First-principles data

* Nb7Zn2C6 (space group R-3m): DFT (PBEsol) formation energy per atom -0.51 eV atom⁻¹
* rhombohedral Nd<sub>2</sub>LuPt<sub>2</sub> (space group R-3, rhombohedral): r2SCAN meta-GGA formation energy per atom -1.09 eV atom⁻¹
* InAl2As3 (space group Pmn21): r²SCAN+rVV10 formation energy per atom -0.51 eV atom⁻¹
* trigonal Bi<sub>2</sub>InTe<sub>3</sub> (space group P-3m1, trigonal): r²SCAN+rVV10 formation energy per atom -0.20 eV atom⁻¹
* Cs8H3S (space group R-3m): r2SCAN meta-GGA formation energy per atom -0.40 eV atom⁻¹
* trigonal KNa<sub>2</sub>Sc<sub>4</sub>Cu<sub>5</sub>Sn<sub>5</sub> (space group P3m1, trigonal): r²SCAN+rVV10 formation energy per atom -0.42 eV atom⁻¹
* tetragonal Zn<sub>3</sub>WO<sub>6</sub> (space group I-42m, tetragonal): r²SCAN+rVV10 formation energy per atom -1.91 eV atom⁻¹
* Ca3B2N4 (space group Cmce): r2SCAN meta-GGA formation energy per atom -1.36 eV atom⁻¹ [expt.: Ca3B2N4 (phase not stated): formation enthalpy = -1062.1 kJ/mol (298 K, oxide melt solution calorimetry)]
* orthorhombic Ni<sub>3</sub>GeSbAs (space group Cmcm, orthorhombic): r2SCAN meta-GGA formation energy per atom -0.25 eV atom⁻¹
* monoclinic La<sub>3</sub>Sb<sub>2</sub>Se<sub>3</sub> (space group P2<sub>1</sub>/m, monoclinic): r2SCAN meta-GGA formation energy per atom -1.84 eV atom⁻¹
* trigonal Hf<sub>2</sub>HgSnB<sub>3</sub> (space group P-3m1, trigonal): r2SCAN meta-GGA formation energy per atom -0.70 eV atom⁻¹
* triclinic ordered Hf<sub>0.75</sub>Zr<sub>0.25</sub>O<sub>2</sub> (space group P-1, triclinic): r2SCAN meta-GGA formation energy per atom -3.82 eV atom⁻¹